First-principles data

Compound, Case, Method, Remark, d_min(H_ads-O_surf) [angstrom]
H on the clean (001) surface of monoclinic HfO2, coverage of 0.95 nm⁻², r²SCAN+rVV10, "the surface is metastable, as it has a lower form", 0.97
H* on clean α-Al2O3(0001), coverage of 0.73 nm⁻², r²SCAN+rVV10, -, 0.97